First-principles data

formula & space group & method & static powder d_eff [pm/V] & largest static nonlinear optical coefficient d for parallel polarisations [pm/V] \\
\hline
KCa(CO3)F & P-6m2 & r²SCAN, static, by perturbation theory & 1.61 & 2.33 \\
Lu(IO3)(OH)2 & P1, triclinic & r²SCAN, static, by perturbation theory & 3.72 & 6.27 \\
Tl2BiF7 & Cm & r²SCAN, static, by perturbation theory & 0.81 & 1.33 \\
Li2TlBi3F16 & P-4 & r²SCAN, static, by perturbation theory & 6.54 & 8.94 \\
MgCd3F6 & R32 & r²SCAN, static, by perturbation theory & 1.17 & 1.70 \\
KCdBS3 & P1, triclinic & r²SCAN, static, by perturbation theory & 18.22 & 37.75 \\
BTeO3F & R3, rhombohedral & r²SCAN, static, by perturbation theory & 1.84 & 2.63 \\
HBTeO4 & P1 & r²SCAN, static, by perturbation theory & 5.96 & 10.79 \\